Crystal & Symmetry & System & Method & Remark & Result \\
\hline
TiN & Fm-3m & open step along [11-2] on the Ti-ended (111) surface, unreconstructed, one layer high, from the vicinal (243) surface with terraces 8.9 Å wide, lowest-energy edge termination in PBEsol at midway chemical potentials, whose least coordinated atom is Ti with 3 neighbours, with 1 more N atom per period than the crystal and its terraces would have & GGA-PBEsol & the same calculation in r2SCAN+rVV10 missed its lab check; the unreconstructed terrace may be unstable against steps & formation energy per step period at the center of the chemical potential range bounded by the pure elements -945 meV; ledge energy per unit length at the centre of the chemical potential window set by the pure elements -183.2 meV/Å; step energy per repeat unit under Ti-rich conditions (Δμ_Ti = 0 relative to elemental Ti) 998 meV; step energy per repeat unit under N-rich conditions (Δμ_N = 0 relative to elemental N) -2888 meV \\
Ni (nickel) & Fm-3m & close-packed step with a triangular microfacet (type B) between (111) terraces, unreconstructed, one layer high, from the vicinal (331) surface with terraces 5.0 Å wide & LDA on rescaled PBEsol geometries & the same calculation in r2SCAN+rVV10 missed its lab check & step formation energy E$_{step}$ per unit cell along the step 454 meV; step energy per unit length 187.5 meV/Å \\
Pt (platinum) & Fm-3m & surface step with line direction [011] on the (100) plane, unreconstructed, one layer high, from the vicinal (3 -1 1) surface with terraces 4.2 Å wide & GGA-PBEsol & the same calculation in r2SCAN+rVV10 missed its lab check & step formation energy E$_{step}$ per unit cell along the step 134 meV; step energy per unit length 48.2 meV/Å \\